formula, space group, case, method, remark, energy of substitution [eV]
FeNiB2, Amm2, "Cu substituting for Fe, 1 in 6", PET-OMat-S (machine-learned potential), -, 1.35
Ni5Au7AgIn3, Amm2, "Ga_In defect (next to 10 Au and 2 Ni), 1 out of 6", DFT-PBEsol, -, -0.01
CoNiSi4, Pmmn, "Ru_Co defect, 1 out of 4", PET-OMat-S (machine-learned potential), -, 0.60
La2O2Se, P-3m1, "Ti_La defect, 1 out of 12", PET-OMat-S (machine-learned potential), -, 3.19
ordered Ga0.5Al0.5P, P3m1, "Se_P defect (next to 3 Al and 1 Ga), 1 out of 18", DFT (LDA), doubtful: it includes the strain energy of another functional's geometry, 0.53
w-BN, P63mc, "S substituting for N, 1 in 18", DFT-r2SCAN, -, 8.92
Sc6MgCdC2, Fm-3m, "Sn_Mg defect, 1 out of 4", PET-OMAD-S (machine-learned potential), -, -2.68
In3Ga2AlN6, Cm, "Si_Ga defect (site 1 of 2), 1 out of 6", MACE-MPA-0 (machine-learned potential), -, -1.32